Computed values

According to PBE, Hf<sub>2</sub>In<sub>2</sub>O<sub>7</sub> (C2/m) (+2.25% shear, axes [010] and [100]) has a calculated band-gap energy of 2.58 eV.